Computed values

DFT-PBEsol run on cesium gold cadmium telluride (CsAuCdTe2) in Cmme (remark: without LO-TO splitting) finished: top zone-centre optical mode = 195 cm^-1
DFT-HSE06 run on potassium indium ruthenium hydride (KInRuH6) in P312 finished: E_form = -0.21 eV atom⁻¹
DFT-r2SCAN run on silver plumbite in C2/c finished: E_form = -0.64 eV atom⁻¹
WC run on Be3ZnS2Se2 in R3m (remark: doubtful: it includes the strain energy of another functional's geometry) finished: E_form = -0.86 eV atom⁻¹
PET-OMAD-S (machine-learned potential) run on GeSn2Se2Te in P3m1 finished: cell volume per atom = 26.3 Å³ per atom
PET-MAD-S 1.6 (machine-learned potential) run on francium rubidium silver antimonide (FrRb2Ag3Sb2) in R-3m finished: cell volume per atom = 35.6 Å³ per atom
DFT-PBEsol run on magnesium boride (MgB) in R-3m finished: bulk resistivity at room temperature = 5.9 micro-ohm cm
DFT-r2SCAN run on L13 Pt3Cu finished: bulk resistivity at room temperature = 6.1 micro-ohm cm